Simulation summary

Calculations on Ga on As's site next to Ga on As's site in zinc-blende GaAs in F-43m (charge -2) with DFT-r2SCAN (remark: such values missed their lab check, which had only other elements; one k-point can split like atoms by about 0.3 eV) yield a mean Ga 2p BE shift vs. defect-free bulk in the initial-state approximation (2 atoms 1.8 Å from the defect centre, lower-valued of 2 groups at this distance) of -1.60 eV, an initial-state ΔE_B(Ga 2p) w.r.t. perfect crystal (one atom at r = 1.8 Å from defect center, higher-valued of 2 site types at this r) of -0.71 eV, an initial-state contribution to the Ga 2p XPS binding-energy shift from the pristine crystal, averaged over 4 atoms 3.1 Å from the defect centre of -1.12 eV and an initial-state contribution to the Ga 2p XPS binding-energy shift from the pristine crystal, averaged over 2 atoms 4.0 Å from the defect centre of -0.54 eV.

Calculations on the Sn-Cd pair (Sn_Ga–Cd_Ga) in GaN (charge state 0) with DFT-r2SCAN (remark: such values missed their lab check, which had only other elements) yield an initial-state chemical shift of the gallium 2p binding energy for one atom 3.6 Å from the centre of the defect, referenced to the perfect lattice of -0.19 eV, an initial-state chemical shift of the gallium 2p binding energy for one atom 4.0 Å from the centre of the defect, referenced to the perfect lattice of -0.18 eV, an initial-state contribution to the Ga 2p XPS binding-energy shift from the pristine crystal, averaged over 2 atoms 4.2 Å from the defect centre of -0.20 eV and an initial-state contribution to the Ga 2p XPS binding-energy shift from the pristine crystal, averaged over 2 atoms 4.6 Å from the defect centre of -0.20 eV.

Calculations on a substitutional Ag impurity at the Ga site in monoclinic Ga2O3 (q = +2, 6-fold coordinated Ga site, host Ga–O bond lengths 1.94–2.07 Å) with DFT-r2SCAN (remark: such values missed their lab check, which had only other elements) yield an initial-state contribution to the Ga 2p XPS binding-energy shift from the pristine crystal, averaged over 4 atoms 3.1 Å from the defect centre of 0.81 eV, a mean Ga 2p BE shift vs. defect-free bulk in the initial-state approximation (3 atoms 3.4 Å from the defect centre, lower-valued of 2 groups at this distance) of 0.74 eV and an initial-state Ga 2p core-level binding energy shift relative to the pristine crystal, averaged over 2 atoms at 3.4 Å from the defect center (higher value of 2 inequivalent site types at that distance) of 0.82 eV.

With DFT-r2SCAN, we obtain for the O-Cd pair (O_P–Cd_Ga) in GaP (charge state 0) (remark: such values missed their lab check, which had only other elements; one k-point can split like atoms by about 0.3 eV) an initial-state contribution to the Ga 2p XPS binding-energy shift from the pristine crystal, averaged over 3 atoms 2.7 Å from the defect centre of 0.78 eV, an initial-state contribution to the P 2p XPS binding-energy shift from the pristine crystal, averaged over 3 atoms 3.2 Å from the defect centre of -0.39 eV, an initial-state contribution to the P 2p XPS binding-energy shift from the pristine crystal, averaged over 5 atoms 3.9 Å from the defect centre of 0.10 eV, an initial-state contribution to the Ga 2p XPS binding-energy shift from the pristine crystal, averaged over 2 atoms 4.1 Å from the defect centre of -0.17 eV and an initial-state contribution to the P 2p XPS binding-energy shift from the pristine crystal, averaged over 3 atoms 4.6 Å from the defect centre of 0.08 eV.